Calculated properties

Calculations on the reaction O-H* + Ru(tmm)(CO)3 → O-Ru(CO)3(tmm·H)* (Ru(tmm)(CO)3 = tricarbonyl(trimethylenemethane)ruthenium) at a full inhibitor layer of bis(dimethylamino)dimethylsilane (bound by SiMe2(NMe2)2 + H* → SiC4H12N* + C2H7N; 0.7 per nm²) on amorphous SiO2 with a methylated surface, used as a model of SiOCH, having 2.8 Si-CH3 and 1.4 OH per square nanometer (1.45 nm² cell, gas at 10 Pa) with transition-state theory on ωB97M-V//r²SCAN+rVV10 (remark: not checked against measurements; one patch of a glass that a learned potential made; the product can fall back, so it assumes a further step that takes 1 s; the slab may have a lower form; with estimated vibrations) yield a log10 of the net rate per site in s⁻¹ at 150 °C, ignoring competing reactions of -18.2, a log10 of the net rate per site in s⁻¹ at 250 °C, ignoring competing reactions of -17.2 and a log10 of the net rate per site in s⁻¹ at 350 °C, ignoring competing reactions of -16.7.